harmonic transition-state theory on rev-vdW-DF2 run on TaI5* + AlCl2* → TaI4* + AlCl2I* on Al3Ta(110) (Al termination) (remark: this method missed its lab check on barriers; a lower minimum lies just before the saddle) finished: log10 k_fwd (s⁻¹ per site, unit coverages) at 200 °C = 13.0, log10 k_fwd (s⁻¹ per site, unit coverages) at 300 °C = 13.1, log10 k_fwd (s⁻¹ per site, unit coverages) at 400 °C = 13.1